First-principles data

r²SCAN predicts that a (100)-oriented surface of Au₂CuSn₃ (C2/m) (19.5 Å thick film) has a surface energy γ of 0.84 J m⁻².
GGA-PBEsol predicts that a (110)-oriented surface of NaCl-type dysprosium monosulfide (3.9 Å thick film) (remark: not the ground state) has a surface energy γ of 1.13 J m⁻².
r²SCAN gives a (010)-oriented surface of BaCuBiTe₃ (P2₁/m) (13.2 Å thick film) a surface energy γ of 0.36 J m⁻².
PET-MAD-S 1.6 (machine-learned potential) gives a (001)-oriented surface of SrGeF₆ (strontium hexafluorogermanate) (Fm3̄m) (12.6 Å thick film) a surface energy γ of 0.35 J m⁻².
SevenNet-l3i5 (machine-learned potential) predicts that a (100)-oriented surface of Hf₂WGa₂ (P4/mbm) (3.4 Å thick film) has a surface energy γ of 1.98 J m⁻².
HSE gives a (100)-oriented surface of NaBGeO₄ (I4̄) (7.2 Å thick film) a surface energy γ of 0.93 J m⁻².
TM predicts that the (110) surface of Mg4La2AuAg (Amm2) (6.0 Å film) (remark: doubtful: it includes the strain energy of another functional's geometry) has a surface energy γ of 1.24 J m⁻².
r²SCAN gives a (100)-oriented surface of UBC (uranium borocarbide) (Cmcm) (3.6 Å thick film) a surface energy γ of 2.55 J m⁻².
r2SCAN+SOC predicts that a (101)-oriented surface of HfPdZn₄ (P4/mmm) (11.5 Å thick film) (remark: doubtful: it includes the strain energy of another functional's geometry) has a surface energy γ of 1.58 J m⁻².
PET-OMAD-S (machine-learned potential) predicts that a (100)-oriented surface of Ta₂Si (ditantalum silicide) (I4/mcm) (12.3 Å thick film) has a surface energy γ of 3.24 J m⁻².
HSE12s+SOC predicts that a (101̄0)-oriented surface of La₂Sc (R32) (5.3 Å thick film) (remark: doubtful: it includes the strain energy of another functional's geometry) has a surface energy γ of 0.83 J m⁻².
HISS gives the (010) surface of V7Ru5 (Cmmm) (12.6 Å film) (remark: doubtful: it includes the strain energy of another functional's geometry) a surface energy γ of 2.76 J m⁻².
HSE gives the (010) surface of NaAlSe2 (C2/c) (13.2 Å film) a surface energy γ of 0.11 J m⁻².
GGA-PBEsol gives a (101̄0)-oriented surface of Ni₂Cu₇ (P3̄1m) (15.0 Å thick film) a surface energy γ of 2.21 J m⁻².
HISS predicts that the (100) surface of TlHBr2 (I4/mcm) (11.0 Å film) (remark: doubtful: it includes the strain energy of another functional's geometry) has a surface energy γ of 0.04 J m⁻².
r²SCAN gives a (010)-oriented surface of VMo₃ (Immm) (6.5 Å thick film) a surface energy γ of 3.17 J m⁻².
HSE gives a (010)-oriented surface of RuCo₅Al₆ (Cmmm) (18.1 Å thick film) (remark: doubtful: it includes the strain energy of another functional's geometry) a surface energy γ of 2.75 J m⁻².
r²SCAN gives a (101̄0)-oriented surface of Pd₂Sn (P6̄2m) (12.8 Å thick film) a surface energy γ of 1.34 J m⁻².
PET-OMAD-S (machine-learned potential) predicts that a (101)-oriented surface of Ba₉In₄ (I4/m) (5.4 Å thick film) has a surface energy γ of 0.25 J m⁻².
MS-B86bl predicts that a (001)-oriented surface of thenardite-type cadmium orthosilicate (14.8 Å thick film) (remark: doubtful: it includes the strain energy of another functional's geometry) has a surface energy γ of 0.67 J m⁻².
MACE-MPA-0 (machine-learned potential) gives the (100) surface of Co3PdNi3 (I4mm) (5.0 Å film) a surface energy γ of 2.09 J m⁻².
r²SCAN gives a (110)-oriented surface of RuPt₅ (P4/mmm) (5.8 Å thick film) a surface energy γ of 2.26 J m⁻².
LDA predicts that a (110)-oriented surface of MgCd₂Se₃ (C2/m) (11.2 Å thick film) (remark: doubtful: it includes the strain energy of another functional's geometry) has a surface energy γ of 0.54 J m⁻².
HISS predicts that a (100)-oriented surface of NbNiSi₂ (P4/nmm) (7.1 Å thick film) (remark: doubtful: it includes the strain energy of another functional's geometry) has a surface energy γ of 2.66 J m⁻².
HSE12s gives a (101)-oriented surface of PdAg₄Zn₅ (P4/mmm) (9.1 Å thick film) (remark: doubtful: it includes the strain energy of another functional's geometry) a surface energy γ of 1.14 J m⁻².
HISS predicts that a (110)-oriented surface of Pd₂AuBi (Fm3̄m) (9.3 Å thick film) (remark: doubtful: it includes the strain energy of another functional's geometry) has a surface energy γ of 0.85 J m⁻².
r²SCAN predicts that the (100) surface of CaNiAgGe (P4/nmm) (5.9 Å film) has a surface energy γ of 0.88 J m⁻².
LDA gives a (100)-oriented surface of YRh₂Zn₂ (P4/mbm) (10.8 Å thick film) (remark: doubtful: it includes the strain energy of another functional's geometry) a surface energy γ of 2.36 J m⁻².
EAM (force field) gives a (112̄0)-oriented surface of Co₂AgAl (P6̄m2) (5.3 Å thick film) a surface energy γ of 1.44 J m⁻².
SCAN predicts that the (10-10) surface of CsKNa2Te2 (P-3m1) (18.5 Å film) (remark: doubtful: it includes the strain energy of another functional's geometry) has a surface energy γ of 0.52 J m⁻².
LDA gives a (100)-oriented surface of BaYBi (I4/mmm) (7.3 Å thick film) (remark: doubtful: it includes the strain energy of another functional's geometry) a surface energy γ of 0.89 J m⁻².
PET-MAD-S 1.6 (machine-learned potential) gives a (100)-oriented surface of LaPdAuSn₂ (P4/nmm) (9.2 Å thick film) a surface energy γ of 0.92 J m⁻².